We ran DFT (r2SCAN) on Fe$_2$Ni (space group #62) and found that its volume is 11 Å3/atom.
When ScTi2VO6 (space group P1) is calculated with r2SCAN+U, the energy above hull (E$_{hull}$) is 26 meV/atom and the calculated density is 4.39 g/cm3.
When Tl2U2S5 (space group Cmce) is calculated with hybrid DFT (HSE06), the calculated smallest direct band-gap energy E$_g$,dir is 1.77 eV.
When KTl$_2$CdBr$_5$ (space group #36) is calculated with r2SCAN+rVV10, the occupation n_3p per K atom is 6.0, the K 3p-band center vs. VBM (occupied states) is -12.67 eV, the occupation n_6s per Tl atom is 1.9, the Tl 6s-band center vs. VBM (occupied states) is -3.65 eV, the occupation n_6p per Tl atom is 0.8 and the occupation n_4d per Cd atom is 10.
When CsLiTeBr6 (space group P312) is calculated with r2SCAN+rVV10, the volume is 38 Å3/atom.
We ran r2SCAN shifted to the HSE06 gap on Ca$_7$TaSi$_2$N$_9$ (space group #11) and found that its refractive index (589 nm, 20° from c) is 2.28, its n(589 nm) at 18° from the a axis is 2.33 and its refractive index n$_b$ at 589 nm is 2.36.
When CuAl$_3$As$_2$Se$_2$ (space group #115) is calculated with r2SCAN+SOC, the magnitude of the valence-band spin splitting is 1 meV, the valence-band spin-splitting strength α$_v$ is 0.06 eV Å and the conduction-band spin splitting is 0.00 meV.
When SrBi$_2$ScO$_6$ (space group #146) is calculated with DFT (r2SCAN), the Sr-site V$_{zz}$ is 6.25 ×10²¹ V/m², the strontium electric field gradient (EFG) asymmetry parameter is 0.00, the magnitude of C$_Q$(Sr) is 46.1 MHz, the position of the highest-frequency peak in the strontium NQR spectrum is 7.68 MHz, the Sc-site V$_{zz}$ is 1.63 ×10²¹ V/m² and the scandium electric field gradient (EFG) asymmetry parameter is 0.00.
We ran DFT (r2SCAN) on ZnSn2F6 (space group P21/c) and found that its energy above hull (E$_{hull}$) is 22 meV/atom, its crystal binding energy relative to isolated atoms is 3.92 eV/atom, its calculated density is 4.21 g/cm3 and its ΔH$_f$ (incl. SOC) is -2.439 eV/atom.
When YRu$_2$Ga$_2$C (space group #123) is calculated with DFT (r2SCAN), the shear modulus of elasticity is 96.3 GPa, the modulus of elasticity in tension is 244 GPa, the Poisson coefficient is 0.27, the calculated density is 8.04 g/cm3, the bulk modulus −V(∂P/∂V) is 170 GPa and the universal anisotropy index A^U is 0.54.
When HgCd$_2$S$_3$ (space group #9) is calculated with r2SCAN+rVV10, the electron band mass is 0.12 m₀.
We ran DFT (r2SCAN) on Mn$_3$Ni$_{12}$Ga (space group #123) and found that its volume is 11 Å3/atom.
We ran r2SCAN+rVV10 on La4SnTe3 (space group I4/mmm) and found that its Drude plasma energy ħΩ_p is 3.48 eV, its square root of the mean-square Fermi velocity is 5.91 ×10⁵ m/s, its ρ$_0$ × λ is 24.7 ×10⁻¹⁶ Ω m², its minimum plasma frequency is 3.27 eV, its maximum plasma frequency is 3.58 eV and its resistivity–mean free path product along the best axis is 23.6 ×10⁻¹⁶ Ω m².
We ran DFT (r2SCAN) on Ba$_3$Sr$_7$Ca$_2$ (space group #10) and found that its N(E$_F$) is 0.83 per eV per atom.
When Mn3Si (space group Fm-3m) is calculated with DFT (r2SCAN), the 11 component of the elastic stiffness tensor in Voigt notation is 240 GPa, the 12 component of the elastic stiffness tensor in Voigt notation is 170 GPa and the 44 component of the elastic stiffness tensor in Voigt notation is 141 GPa.
We ran r2SCAN+SOC on KSrVO$_4$ (space group #19) and found that its magnitude of the valence-band spin splitting is 0.00 meV and its conduction-band spin splitting is 0.00 meV.